## ferroelectric orthorhombic HfO2, Ta(Hf)–Zr(Hf) center, charge 0, spin 1/2, about C1 symmetry, nucleus: Zr with 7 O at 2.04 to 2.28 Å, part of the defect, 3.77 Å from the atom with the most spin
DD-PBE0 on HSE06 geometries results
remark: hardly checked against measurements for such a metal; the electron may be partly the host's own; the isotropic part lacks core polarization
axial hyperfine parameter b of ⁹¹Zr (defined by A∥ = a + 2b): 0.63 MHz

## (101) surface of α-cristobalite SiO2 with 4.9 Q³ silanols/nm², band of the symmetric C-H stretch of CH3 bonded to Si (3 modes per cell) at the reacting site before the step O-SiMe3* + MoO2Cl2 → O-MoO2Cl* + SiMe3Cl (earlier: SiMe3(NMe2) binds at O-H and loses NMe2 as HNMe2), 1.6 nm² supercell
GGA-PBEsol results
remark: not checked against measurements; rough, from few k-points
in-plane IR intensity per cell (x + y): 6.9 km/mol